Calculated properties

Rb3TlCe2Se6 (space group C2/m) by r2SCAN+rVV10 -> mean atoms-in-molecules (AIM) charge on Rb 0.79 e, mean atoms-in-molecules (AIM) charge on Tl 0.50 e, mean atoms-in-molecules (AIM) charge on Ce 1.86 e, mean atoms-in-molecules (AIM) charge on Se -1.10 e
Ba6Si2Sb (space group Immm) by DFT (r2SCAN) -> ρλ along the worst axis 162 ×10⁻¹⁶ Ω m², current spin polarization 9 %
orthorhombic Ba4FeGa2S6F4 (space group Pnma, No. 62) by DFT (r2SCAN) -> me* along c 2.6 m_0, electron effective mass along a 45 m_0
V4WMn5 (space group P4/mmm) by DFT (r2SCAN) -> ρλ along the worst axis 15.3 ×10⁻¹⁶ Ω m², current spin polarization 31 %